First-principles data

According to r²SCAN+rVV10, Mn2CrSe6 (manganese chromium selenide) (C2/m) (at a temperature of 300 K) (remark: metallic, and in good metals electrons carry most of the heat; the lattice part leaves out scattering by electrons, so may be too high) has a κL,a of 8.2 W/mK, a phonon thermal conductivity along b of 18 W/mK and a c-axis lattice thermal conductivity of 6.9 W/mK. According to r²SCAN+U, Co1 F1 Li1 O4 S1 (P-1) (at a temperature of 600 K) has a lattice thermal conductivity of 1.8 W/mK, a lattice thermal conductivity without isotope scattering of 1.8 W/mK, a lattice thermal conductivity at a grain size of 100 nm of 1.7 W/mK, a lattice thermal diffusivity of 0.56 mm²/s, an isochoric heat capacity Cv of 3.28 MJ/(m³ K) and a heat-capacity-weighted anharmonic linewidth-to-frequency ratio in percent of 7.1. At the DFT (r2SCAN) level, Li4SrP2 (lithium strontium phosphide) (R-3m) (at a temperature of 600 K) shows a lattice thermal conductivity of 1.9 W/mK, a lattice thermal conductivity without isotope scattering of 1.9 W/mK, a lattice thermal conductivity at a grain size of 100 nm of 1.6 W/mK, a lattice thermal diffusivity of 0.86 mm²/s, an isochoric heat capacity Cv of 2.23 MJ/(m³ K) and a heat-capacity-weighted anharmonic linewidth-to-frequency ratio in percent of 5.2. According to DFT (r2SCAN), Sr2ZrSnO6 (strontium zirconium tin oxide) (P21/c) (at a temperature of 300 K) has a κL,a of 4.1 W/mK, a phonon thermal conductivity along b of 4.5 W/mK and a c-axis lattice thermal conductivity of 4.4 W/mK. At the r²SCAN+rVV10 level, AgGaSiSe4 (I-4) (at 300 K) shows a lattice thermal conductivity of 2.2 W/mK, a lattice thermal conductivity without isotope scattering of 2.3 W/mK, a lattice thermal conductivity at a grain size of 100 nm of 1.3 W/mK, a lattice thermal diffusivity of 1.4 mm²/s, an isochoric heat capacity Cv of 1.58 MJ/(m³ K) and a heat-capacity-weighted anharmonic linewidth-to-frequency ratio in percent of 1.9. At the r²SCAN+rVV10 level, PtSnS4 (P2/m) (at 600 K) shows a κL,a of 17 W/mK, a phonon thermal conductivity along b of 19 W/mK and a c-axis lattice thermal conductivity of 1.1 W/mK. According to DFT (r2SCAN), SrSeO4 (P21/c) (at 300 K) has a κL,a of 1.7 W/mK, a phonon thermal conductivity along b of 1.5 W/mK and a c-axis lattice thermal conductivity of 1.6 W/mK. At the DFT (r2SCAN) level, MgAuO2 (magnesium gold oxide) (Cmmm) (at a temperature of 300 K) shows a lattice thermal conductivity of 15 W/mK, a lattice thermal conductivity without isotope scattering of 15 W/mK, a lattice thermal conductivity at a grain size of 100 nm of 9.3 W/mK, a lattice thermal diffusivity of 5.6 mm²/s, an isochoric heat capacity Cv of 2.75 MJ/(m³ K) and a heat-capacity-weighted anharmonic linewidth-to-frequency ratio in percent of 2.8. At the r²SCAN+rVV10 level, CuCd2GaSe4 (copper cadmium gallium selenide) (I-42m) (at a temperature of 300 K) shows a lattice thermal conductivity of 3.7 W/mK, a lattice thermal conductivity without isotope scattering of 3.7 W/mK, a lattice thermal conductivity at a grain size of 100 nm of 1.9 W/mK, a lattice thermal diffusivity of 2.3 mm²/s, an isochoric heat capacity Cv of 1.60 MJ/(m³ K) and a heat-capacity-weighted anharmonic linewidth-to-frequency ratio in percent of 2.9. At the DFT (r2SCAN) level, bilayer ruthenate Ca3Ru2O7 (at a temperature of 600 K) shows a lattice thermal conductivity of 3.1 W/mK, a lattice thermal conductivity without isotope scattering of 3.1 W/mK, a lattice thermal conductivity at a grain size of 100 nm of 2.6 W/mK, a lattice thermal diffusivity of 0.96 mm²/s, an isochoric heat capacity Cv of 3.23 MJ/(m³ K) and a heat-capacity-weighted anharmonic linewidth-to-frequency ratio in percent of 4.2. According to r²SCAN+rVV10, As1 Ba2 Ga1 O1 (P21/m) (at a temperature of 300 K) has a κL,a of 1.4 W/mK, a phonon thermal conductivity along b of 2.0 W/mK and a c-axis lattice thermal conductivity of 1.3 W/mK. At the DFT (r2SCAN) level, Föppl-structure Li2O2 (at a temperature of 300 K) shows a κL,a of 7.3 W/mK, a phonon thermal conductivity along b of 7.3 W/mK and a c-axis lattice thermal conductivity of 5.7 W/mK. According to DFT (r2SCAN), cervantite (SbO2) (at a temperature of 600 K) has a lattice thermal conductivity of 3.0 W/mK, a lattice thermal conductivity without isotope scattering of 3.0 W/mK, a lattice thermal conductivity at a grain size of 100 nm of 2.4 W/mK, a lattice thermal diffusivity of 1.0 mm²/s, an isochoric heat capacity Cv of 2.93 MJ/(m³ K) and a heat-capacity-weighted anharmonic linewidth-to-frequency ratio in percent of 3.7. According to DFT (r2SCAN), Al7 B1 N8 (Cm) (at a temperature of 300 K) has a κL,a of 51 W/mK, a phonon thermal conductivity along b of 48 W/mK and a c-axis lattice thermal conductivity of 47 W/mK. At the DFT (r2SCAN) level, B2 Ba2 Cl1 Ho1 O6 (P21/m) (at a temperature of 300 K) shows a κL,a of 1.6 W/mK, a phonon thermal conductivity along b of 1.6 W/mK and a c-axis lattice thermal conductivity of 1.2 W/mK. According to r²SCAN+U, BaMn2(P2O7)2 (P-1) (at 600 K) has a lattice thermal conductivity of 1.8 W/mK, a lattice thermal conductivity without isotope scattering of 1.8 W/mK, a lattice thermal conductivity at a grain size of 100 nm of 1.6 W/mK, a lattice thermal diffusivity of 0.68 mm²/s, an isochoric heat capacity Cv of 2.65 MJ/(m³ K) and a heat-capacity-weighted anharmonic linewidth-to-frequency ratio in percent of 3.3. According to DFT (r2SCAN), SnGe3 (tin germanide) (P-4m2) (at a temperature of 300 K) (remark: metallic, and in good metals electrons carry most of the heat; the lattice part leaves out scattering by electrons, so may be too high) has a lattice thermal conductivity of 31 W/mK, a lattice thermal conductivity without isotope scattering of 34 W/mK, a lattice thermal conductivity at a grain size of 100 nm of 11 W/mK, a lattice thermal diffusivity of 20 mm²/s, an isochoric heat capacity Cv of 1.51 MJ/(m³ K) and a heat-capacity-weighted anharmonic linewidth-to-frequency ratio in percent of 0.52. At the r²SCAN+U level, MgNiFe4O8 (magnesium nickel iron oxide) (C2/m) (at a temperature of 300 K) shows a lattice thermal conductivity of 25 W/mK, a lattice thermal conductivity without isotope scattering of 25 W/mK, a lattice thermal conductivity at a grain size of 100 nm of 11 W/mK, a lattice thermal diffusivity of 8.3 mm²/s, an isochoric heat capacity Cv of 3.01 MJ/(m³ K) and a heat-capacity-weighted anharmonic linewidth-to-frequency ratio in percent of 1.2. At the r²SCAN+rVV10 level, Ba2YInTe5 (barium yttrium indium telluride) (Cmc21) (at a temperature of 300 K) shows a κL,a of 2.1 W/mK, a phonon thermal conductivity along b of 0.72 W/mK and a c-axis lattice thermal conductivity of 0.97 W/mK. At the DFT (r2SCAN) level, Cs2NaInF6 (Fm-3m) (at 300 K) shows a lattice thermal conductivity of 1.4 W/mK, a lattice thermal conductivity without isotope scattering of 1.4 W/mK, a lattice thermal conductivity at a grain size of 100 nm of 1.1 W/mK, a lattice thermal diffusivity of 0.66 mm²/s, an isochoric heat capacity Cv of 2.15 MJ/(m³ K) and a heat-capacity-weighted anharmonic linewidth-to-frequency ratio in percent of 5.3. At the DFT (r2SCAN) level, O1 S1 Y1 (Cmce) (at a temperature of 300 K) shows a κL,a of 3.8 W/mK, a phonon thermal conductivity along b of 8.2 W/mK and a c-axis lattice thermal conductivity of 7.7 W/mK. According to DFT (r2SCAN), Al4 O8 Si1 (C2/m) (at a temperature of 600 K) has a κL,a of 7.7 W/mK, a phonon thermal conductivity along b of 18 W/mK and a c-axis lattice thermal conductivity of 9.9 W/mK. According to DFT (r2SCAN), F1 La1 Te1 (P63/mmc) (at a temperature of 600 K) has a κL,a of 2.0 W/mK, a phonon thermal conductivity along b of 2.0 W/mK and a c-axis lattice thermal conductivity of 2.4 W/mK. According to DFT (r2SCAN), Ag1 Ge1 O5 Sb1 (C2/c) (at a temperature of 600 K) has a κL,a of 1.8 W/mK, a phonon thermal conductivity along b of 1.4 W/mK and a c-axis lattice thermal conductivity of 1.5 W/mK.